DFT-LDA predicts that SnCuO2 [P4mm, #99] has an atomic volume of 15 A^3/atom. DFT (PBEsol) gives the neutral vanadium vacancy (Vac_V) in VTaNbC3 [P3m1, #156] (24-site supercell) a density of states within about 0.4 eV of the Fermi energy of 0.332 states/eV per atom.